DFT (r2SCAN) gives Pt3O8 [R-3, no. 148] (+1% biaxial strain in the (0001) plane) a DOS within ~0.4 eV of EF of 0.616 states/eV per atom, an E_strained − E_unstrained of 1.506 meV atom⁻¹ and an avg. in-plane stress (+ = tension) of 2.578 GPa.
OFR2 gives NbTe2 [P-6m2] (-3% uniaxial strain along [1-100]) a DOS within ~0.4 eV of EF of 0.780 states/eV per atom.
DFT (PBEsol) gives CrPt [P4/mmm, no. 123] (-1% uniaxial strain along [001]) a DOS within ~0.4 eV of EF of 0.963 states/eV per atom, a largest atomic spin magnetic moment of 1.779 Bohr magnetons, an E_strained − E_unstrained of 1.727 meV atom⁻¹ and a uniaxial normal stress (compression negative) of -3.553 GPa. As measured, unstrained CrPt (CuAu (L1_0) type, P4/mmm) has an ordered moment of 2.24 μB (for Cr, 298 K, neutron diffraction).
DFT-LDA predicts that YCrGa5 [P4/mmm, no. 123] (no spin) has a DOS within ~0.4 eV of EF of 0.771 states/eV per atom.
DFT (PBEsol) gives VFeAs2 [Pmc2_1, no. 26] (spins up-down-up-down) a DOS within ~0.4 eV of EF of 0.914 states/eV per atom, a largest atomic spin magnetic moment of 1.099 Bohr magnetons and a total energy with respect to the ferromagnetically initialised state of 30.31 meV per Fe atom.
optB86b-vdW predicts that lacunar spinel Ti4GaS8 has a DOS within ~0.4 eV of EF of 0.665 states/eV per atom.
PBEsol+SOC predicts that HfVO4 [P4/nmm] has a DOS within ~0.4 eV of EF of 0.368 states/eV per atom, a largest atomic spin magnetic moment of 1.102 Bohr magnetons and a magnitude of the largest atomic orbital magnetic moment of 0.022 Bohr magnetons.
DFT (PBEsol) predicts that MnNi2 [P2_1/m, no. 11] (+3% uniaxial strain along [100], other dimensions held) has a DOS within ~0.4 eV of EF of 1.291 states/eV per atom, a largest atomic spin magnetic moment of 2.891 Bohr magnetons, an E_strained − E_unstrained of 8.207 meV atom⁻¹ and a uniaxial normal stress (compression negative) of 7.836 GPa.